DFT results

We ran HSE06 on Sc2GaP in Cmcm and found that its lowest zone-center optical phonon frequency (negative if imaginary) is 81.04 1/cm.
We ran SevenNet-0 (machine-learned potential) on ScCu₄Al in F-43m and found that its lowest zone-center optical phonon frequency (negative if imaginary) is 68.28 1/cm.
We ran HSE06+D3(BJ) on HfO2 in P-3m1 and found that its lowest zone-center optical phonon frequency (negative if imaginary) is 295.4 1/cm.
When Sr₂IrCd in Cm is calculated with MACE-MPA-0 (machine-learned potential), the lowest zone-center optical phonon frequency (negative if imaginary) is 64.64 1/cm.
When WO3 in Pm-3m (+1.2% biaxial strain in the (111) plane) is calculated with PBEsol, the lowest zone-center optical phonon frequency (negative if imaginary) is -271.8 1/cm.
When HfSn₃S₃Se₅ in P3m1 (+1.5% strain along [11-20], no Poisson relaxation) is calculated with rVV10, the lowest zone-center optical phonon frequency (negative if imaginary) is 14.01 1/cm.
We ran PBEsol on galena (lead sulphide) (+2% isotropic strain within the (111) plane) and found that its lowest zone-center optical phonon frequency (negative if imaginary) is 46.24 1/cm.
When Ca₂FeCo₃Si₂P₂ in C2 (+1.2% isotropic strain within the (001) plane) is calculated with r2SCAN, the lowest zone-center optical phonon frequency (negative if imaginary) is 168.7 1/cm.